## In<sub>2</sub>TeS<sub>2</sub> [Imm2, No. 44]
PBEsol+D3 results
remark: doubtful: it includes the strain energy of another functional's geometry
formation energy referenced to the Imm2 phases of In<sub>2</sub>Te<sub>3</sub> and In<sub>2</sub>S<sub>3</sub>: 7.265 meV atom⁻¹

## In<sub>2</sub>Te<sub>2</sub>S [Cm, No. 8]
PBEsol+D3 results
remark: doubtful: it includes the strain energy of another functional's geometry
formation energy referenced to the Imm2 phases of In<sub>2</sub>Te<sub>3</sub> and In<sub>2</sub>S<sub>3</sub>: 25.05 meV atom⁻¹